Compound	Space group	Case	Theory	Remark	Result	experiment
PdSi2	I4/mcm, tetragonal	-	TM	-	cell volume per atom 14.6 A^3/atom	-
Be3Hg2ZnS6	P3m1, trigonal	-2.4% equibiaxial strain in (0001)	DFT (r2SCAN)	-	out-of-plane strain normal to (0001) 1.173 %	-
FeNiPt8	P2/m, monoclinic	-	DFT (r2SCAN)	-	bulk modulus B 250 GPa	-
AgSe	C2/m, monoclinic	-	hybrid DFT (HSE06)	doubtful: it relaxed to a cell whose proportions differ from the given one's by over 8%	electronic DOS in a window of about ±0.4 eV centered on the Fermi energy 0.197 states/eV per atom	-
Sc2HfLi	P4/mmm	-	MACE-MPA-0 (machine-learned potential)	-	cell volume per atom 22.6 A^3/atom	-
Hf2Mo3Cr	R-3m	-	DFT-PBEsol	-	cell volume per atom 16.7 A^3/atom	-
Sn3S2Se4	Cm	+1% biaxial strain in the (001) plane	DD-r²SCANH	-	calculated band gap 1.68 eV	-
BAl6Sb6As	R3m, rhombohedral	-	B3LYP	-	cell volume per atom 27.7 A^3/atom	-
Zr2TiS3H3I3	Cm, monoclinic	-	DD-r²SCANH	-	calculated band gap 1.99 eV	-
Zr3HfAl8	P3m1, trigonal	-	DFT-PBEsol	without LO-TO splitting	maximum zone-center phonon frequency (no LO-TO splitting) 488 1/cm	-
Na4BrCl3	Pm-3m, cubic	-	DFT (r2SCAN)	-	directionally averaged lattice thermal conductivity κL at 300 K 3.188 W m-1 K-1; orientation-averaged phonon thermal conductivity at 300 K for isotopically pure material 3.206 W m-1 K-1	-
Cu2Sc2STe3	C2, monoclinic	+1.5% (100) biaxial strain, out-of-plane dimension fixed	DFT-PBEsol	-	total energy per atom referenced to zero strain 3.957 meV/atom; mean in-plane normal stress in the tension-positive convention 1.833 GPa	-
Ag	-	-0.75% equibiaxial strain in (110)	DFT (r2SCAN)	-	ρ_calc 10.44 g/cm³; average nearest-neighbor distance ⟨dNN⟩ 2.881 angstrom; minimum first-shell coordination distance d_min of Ag 2.881 angstrom; longest Ag bond length in the first coordination shell 2.925 angstrom; out-of-plane strain normal to (110) 0.766 %	unstrained Ag (Fm-3m): density 10.5 g/cm³ (bulk)
Rb4K2OTe2	I4/mmm	-	DFT-PBEsol	-	average electron effective mass 0.26 m_e	-
Ag2Te	P63/mmc, hexagonal	-	DFT (LDA)	-	electronic DOS in a window of about ±0.2 eV centered on the Fermi energy 0.331 states/eV per atom	-
Zn3CoN	P4/mmm	-1% uniaxial strain along [001]	DFT-PBEsol	-	magnetization M 0.11 μ_B/atom	-
In2Al2As3Sb	R3m, rhombohedral	+2% [1-100] uniaxial strain	DFT (r2SCAN)	-	mean lateral strain ε_lat -0.490 %	-
Au2CoSnS4	I-42m	-	DFT (LDA)	doubtful: it includes the strain energy of another functional's geometry	E_f -0.17 eV/atom	-
YScNb2O8	P2, monoclinic	-	hybrid DFT (HSE06)	-	E_f -3.25 eV/atom	-
tetragonal YNbO4	I41/a, tetragonal	-	HSE06+BSE	-	Eb^exc of the direct-exciton ground state 0.951 eV; lowest optically allowed excitonic transition energy 4.892 eV; BSE refractive index at 589 nm 2.203	-
CuAl4GaO8	R3m	-	SevenNet-0 (machine-learned potential)	-	E_f -2.47 eV/atom	-
Cu2Sb	Fm-3m	-	BEEF-vdW	-	calculated band gap 0.00 eV	Cu2Sb (P4/nmm): band gap 0 eV (a metal, no gap)
Hg2As3P	Pc, monoclinic	-	hybrid DFT (HSE06)	-	transverse acoustic velocity vT in polycrystalline form 1.986 km s⁻¹; θD^el 221.3 K	-
AlSb	P63/mmc, hexagonal	-1% equibiaxial strain in (0001)	DFT (LDA)	-	electronic DOS in a window of about ±0.2 eV centered on the Fermi energy 0.386 states/eV per atom; Fermi-surface average of vF 7.682 10⁵ m/s; mean in-plane normal stress in the tension-positive convention -0.760 GPa	-